Within DD-r2SCAN, the complex formed by a Ca atom occupying a Hf lattice site and a Si atom occupying a Hf lattice site (Ca_Hf–Si_Hf) in monoclinic HfO2 (most stable configuration of each charge state) (remark: not checked against measurements) is found to have a relaxation volume (charge -2, Fermi level at the valence band top) of 11.4 Å³, a relaxation volume (charge -2, Fermi level at the conduction band bottom) of 8.9 Å³, a slope of the formation energy with tensile biaxial strain in the (001) plane (charge -2, Fermi level at the valence band top) of -117 meV/% and a slope of the formation energy with tensile strain under uniaxial stress along [100] (charge -2, Fermi level at the valence band top) of -205 meV/%.